First-principles data

1. wurtzite GaN (P63mc), Fe on Ga's site next to a vacancy of N, charge +2, spin 2, about Cs symmetry, nucleus: N with 3 Ga at 1.92 to 1.96 Å and 1 Fe at 1.93 Å, 1.93 Å from the atom with the most spin: r2SCAN on HSE06 geometries ¹⁴N NQCC -0.78 MHz, integrated spin magnetization in the atom's Voronoi volume 0.151 electrons
2. beta-trisilicon tetranitride, H–P defect pair (H<sub>i</sub>–P<sub>Si</sub>), charge -1, spin 1/2, about C1 symmetry, nucleus: N with 2 Si at 1.74 Å and 1 P at 1.76 Å, 1.76 Å from the atom with the most spin: r2SCAN on HSE06 geometries (remark: this charge is never the stable one) ¹⁴N NQCC -2.81 MHz, integrated spin magnetization in the atom's Voronoi volume 0.058 electrons
3. monoclinic hafnium(IV) oxide, N substitutional on O (NO), charge 0, spin 1/2, on the O site with 3 Hf at a mean 2.08 Å, about C1 symmetry, nucleus: N with 3 Hf at 2.10 to 2.18 Å, part of the defect and with the most spin: r2SCAN on HSE06 geometries (remark: this charge is never the stable one) ¹⁴N NQCC 6.54 MHz, integrated spin magnetization in the atom's Voronoi volume 0.824 electrons
4. wurtzite AlN (P63mc), N on Al's site, charge +1, spin 1/2, about Cs symmetry, nucleus: N with 1 N at 1.45 Å and 3 Al at 1.98 to 2.09 Å, 1.45 Å from the atom with the most spin, mean of 2 alike: r2SCAN on HSE06 geometries ¹⁴N NQCC 5.97 MHz, integrated spin magnetization in the atom's Voronoi volume 0.070 electrons
5. h-boron nitride, O substitutional on N (ON), at the measured lattice, charge 0, spin 1/2, about Cs symmetry, nucleus: N with 3 B at 1.42 to 1.47 Å, 1.47 Å from the atom with the most spin, mean of 2 alike: r2SCAN on HSE06 geometries ¹⁴N NQCC -0.61 MHz, integrated spin magnetization in the atom's Voronoi volume 0.022 electrons
6. α-quartz silicon(IV) oxide (P3<sub>2</sub>21, no. 154), N interstitial (N<sub>i</sub>), charge -2, spin 1/2, about C1 symmetry, nucleus: N with 2 Si at 1.73 to 1.76 Å, part of the defect and with the most spin: r2SCAN on HSE06 geometries (remark: this charge is never the stable one) ¹⁴N NQCC 4.31 MHz, integrated spin magnetization in the atom's Voronoi volume 0.705 electrons
7. disilicon dinitride oxide (Cmc2<sub>1</sub>, no. 36), Cu substitutional on Si (CuSi), charge -2, spin 1/2, about C1 symmetry, nucleus: N with 2 Si at 1.64 Å and 1 Cu at 2.02 Å, 2.02 Å from the atom with the most spin: r2SCAN on HSE06 geometries ¹⁴N NQCC -1.26 MHz, integrated spin magnetization in the atom's Voronoi volume 0.029 electrons
8. hafnium(IV) silicate (I4<sub>1</sub>/amd, no. 141), H–N defect pair (H<sub>i</sub>–N<sub>O</sub>), charge -1, spin 1/2, about C1 symmetry, nucleus: N with 1 H at 1.03 Å, 1 Si at 1.70 Å and 2 Hf at 2.18 to 2.28 Å, part of the defect, 3.86 Å from the atom with the most spin: r2SCAN on HSE06 geometries (remark: this charge is never the stable one) ¹⁴N NQCC 2.36 MHz, integrated spin magnetization in the atom's Voronoi volume 0.001 electrons
9. 4H-carborundum, vacancy–N defect pair (VSi–NC), 4H polytype, charge 0, spin 3/2, on the hexagonal site of C and the quasi-cubic site of Si, about Cs symmetry, nucleus: N with 3 Si at 1.78 Å, part of the defect, 3.47 Å from the atom with the most spin: r2SCAN on HSE06 geometries (remark: a state with opposed spins is lower; not HSE06's ground state) ¹⁴N NQCC -2.04 MHz, integrated spin magnetization in the atom's Voronoi volume 0.056 electrons
10. α-aluminum(III) oxide, N substitutional on O (NO), charge 0, spin 1/2, about C2 symmetry, nucleus: N with 4 Al at 1.89 to 2.02 Å, part of the defect and with the most spin: r2SCAN on HSE06 geometries ¹⁴N NQCC 6.11 MHz, integrated spin magnetization in the atom's Voronoi volume 0.803 electrons
11. HfZrO4 (Pc), N on O's site, polar orthorhombic phase, Hf and Zr in alternate (001) planes, charge 0, spin 1/2, on the O site with 2 Hf and 1 Zr at a mean 2.11 Å, about C1 symmetry, nucleus: N with 2 Hf at 2.10 to 2.18 Å and 1 Zr at 2.20 Å, part of the defect and with the most spin: r2SCAN on HSE06 geometries (remark: this charge is never the stable one) ¹⁴N NQCC 5.93 MHz, integrated spin magnetization in the atom's Voronoi volume 0.823 electrons